Calculated properties

At the RPBE on rescaled rev-vdW-DF2 geometries level, Mo in place of one Ir atom 4.4 Å below the Al/Ir-terminated IrAl(110) surface (remark: the same calculation in rev-vdW-DF2 missed its lab check on pure metals) shows a substitution energy (Mo taken from solid Mo, Ir returned to solid Ir) of 2.13 eV.
At the RPBE on rescaled rev-vdW-DF2 geometries level, the Sb_Mo defect 2.4 Å beneath the Si-terminated (110) surface of Mo₃Si (remark: the same calculation in rev-vdW-DF2 missed its lab check on pure metals; metastable, as a structure with a displaced host atom lies over 1 eV lower) shows a substitution energy (Sb taken from gaseous SbH3 minus 3/2 H2, Mo returned to solid Mo) of 2.16 eV and a segregation energy (from the like site 4.1 Å deep, negative if this site is favored) of 0.16 eV.
According to RPBE on rescaled rev-vdW-DF2 geometries, Cu substituting for one Al atom at a depth of 4.1 Å in Al/Co-terminated CoAl(110) (remark: the same calculation in rev-vdW-DF2 missed its lab check on pure metals) has a substitution energy (Cu taken from solid Cu, Al returned to solid Al) of 1.75 eV.
At the r2SCAN+rVV10 on rescaled rev-vdW-DF2 geometries level, the C_Ni defect 1.4 Å beneath the Al-terminated (100) surface of NiAl (structural relaxation displaces carbon from the site) (remark: the same calculation in rev-vdW-DF2 missed its lab check on pure metals; the clean slab may be magnetic) shows a substitution energy (C taken from gaseous CH4 minus 2 H2, Ni returned to ferromagnetic solid Ni) of 2.02 eV.
At the RPBE on rescaled rev-vdW-DF2 geometries level, Ti in place of one Si atom 0.6 Å below the Si-terminated hexagonal MoSi2(10-11) surface (remark: the same calculation in rev-vdW-DF2 missed its lab check on pure metals) shows a substitution energy (Ti taken from solid Ti, Si returned to solid Si) of -0.01 eV and a segregation energy (from the like site 4.5 Å deep, negative if this site is favored) of -0.58 eV.
At the rev-vdW-DF2 level, one F solute atom at a top-plane substitutional site of the Rh(211) stepped surface (structural relaxation displaces fluorine from the site) (remark: this method missed its lab check on pure metals) shows a substitution energy (F taken from gaseous HF minus ½ H2, Rh returned to solid Rh) of -0.02 eV and a segregation energy (from the like site 4.5 Å deep, negative if this site is favored) of -3.69 eV.
According to rev-vdW-DF2, a substitutional Ru impurity at a lattice site 2.3 Å beneath the (111) surface of Pt (remark: this method missed its lab check on pure metals) has a substitution energy (Ru taken from solid Ru, Pt returned to solid Pt) of 0.01 eV and a segregation energy (from the like site 4.6 Å deep, negative if this site is favored) of 0.01 eV.
At the rev-vdW-DF2 level, a substitutional P impurity at a lattice site 2.5 Å beneath the (111) surface of Mo (remark: this method missed its lab check on pure metals) shows a substitution energy (P taken from gaseous PH3 minus 3/2 H2, Mo returned to solid Mo) of -0.03 eV and a segregation energy (from the like site 5.2 Å deep, negative if this site is favored) of -0.01 eV.